With HSE06, we obtain for the Mg_Al-H_i complex in corundum (Al2O3) (charge -1, spin 1/2, about C3 symmetry, nucleus: Al with 6 O at 1.88 to 1.97 Å and 1 H at 1.91 Å, 1.91 Å from the atom with the most spin) (remark: this charge is never the stable one) a ²⁷Al C_Q of 0.91 MHz, an EFG asymmetry (V_xx − V_yy)/V_zz of 0.00, a local spin population from Voronoi analysis of 0.004 electrons, a local s-channel spin population (PAW-sphere projection) of -0.003 electrons and an atomic d spin population ρ_d (PAW sphere) of 0.006 electrons.